DFT results

1. gas-phase reaction TiF(NMe2)3 → TiF(NMe2)2 + NMe2: a collision-limit estimate on r2SCAN-D4//PBE0-D3(BJ) (remark: not checked against measurements) log10 of an upper bound on the high-pressure rate constant in s⁻¹ at 200 °C -15.1, log10 of an upper bound on the high-pressure rate constant in s⁻¹ at 300 °C -9.0, log10 of an upper bound on the high-pressure rate constant in s⁻¹ at 400 °C -4.6
2. junction of two (111)-oriented face-centered cubic iridium crystals separated by 7 atomic planes of (110)-oriented body-centered cubic tungsten, bottom-to-top order, 15:14:15 commensurate interface supercell (surface cells per layer), max. strain 1.8%, layer-to-layer twist of close-packed rows 11°, then 11°, top electrode twinned with respect to the bottom one: r2SCAN (remark: an idealized interface) interplanar spacing across the interface between W and the upper Ir 2.29 Å, minimum W–Ir distance between the W and the top Ir 2.49 Å
3. polar orthorhombic (Pca21) ZrO2 with Ca on 3.12% of the cation sites and compensating vacancies on 1.56% of the O sites, (111) layer under equibiaxial strain of +2%, one Zr31CaO63 special quasi-random cell, domain-wall-free switching with interchange of spacer and polar sublayers: PBEsol (remark: not checked against measurements) transition-state energy for polarization switching, relative to the initial polar state 27.5 meV per formula unit, end-point energy difference of the switching path (final minus initial) at fixed dopant arrangement 11.7 meV per formula unit, P_s along c (ΔP/2) 44.9 μC cm⁻²
4. clean GaAs(001)-c(4×4)β, reaction Al(CH3)3(g) → Al(CH3)2* + CH3* (dissociative adsorption) at the two atoms of one dimer (bare As and bare As), the dimer is the middle one of its block, 1.28 nm² cell: rev-vdW-DF2//r2SCAN+rVV10 (remark: not checked against measurements) adsorption energy prior to reaction, negative for binding -0.57 eV, product energy referenced to the separated reactants -0.84 eV